Computed values

Within DFT-r2SCAN, AlPt$_{2}$Y (P6$_{3}$/mmc, No. 194) is found to have a mean atomic volume of 19 Å³/atom.
Within SevenNet-l3i5 (machine-learned potential), AlMo$_{2}$ (P$\bar{3}$m1, No. 164) is found to have a mean atomic volume of 15 Å³/atom.
Within DFT (LDA), HgPb$_{2}$STe$_{2}$ (Imm2, No. 44) is found to have a mean atomic volume of 28 Å³/atom.
Within DFT (LDA), BiIn$_{2}$SbTe$_{4}$ (P2/m, No. 10) is found to have a mean atomic volume of 31 Å³/atom.